DFT results

CHCHCHC/Ru(10-11) by rev-vdW-DF2 → shortest C-Ru distance (adsorbate C, surface Ru) 2.05 Å, maximum C–C bond distance in the adsorbate 1.46 Å, r_max(C–H), adsorbate-internal bonds 1.14 Å